Calculated properties

Formula	Symmetry	Functional	Result
ReBa3N3	P63/m, no. 176	r2SCAN	density 6.37 g/cm³; energy above competing phases 12 meV/atom; cohesive energy 4.81 eV/atom; states at Fermi level 0.59 per eV per atom
Cd2Te3I4	P-3m1, no. 164	r2SCAN+D4	density 5.69 g/cm³; energy above competing phases 37 meV/atom
Zr3Se4	Cmmm, no. 65	r2SCAN+rVV10	density 6.32 g/cm³; energy above competing phases 90 meV/atom; cohesive energy 5.62 eV/atom; states at Fermi level 0.54 per eV per atom
Bi8SiF6	C2/c, no. 15	r2SCAN	density 8.10 g/cm³; energy above competing phases 56 meV/atom; cohesive energy 3.42 eV/atom